First-principles data

Within DFT-LDA, SnSi2CGe2 (100) in Imm2 (7.5-Å-thick slab) is found to have a mean nearest-neighbor separation of 2.065 angstrom, a vertical distance between the film's topmost and bottommost nuclei of 6.414 angstrom and a minimum distance between any two atoms of 1.768 angstrom.
Within PBE0@PBE, Mg2HfSiO6 in R3 is found to have a computed widest gap in the density of states around EF of 7.579 eV and a computed energy separation between the highest filled and lowest empty states of 7.579 eV.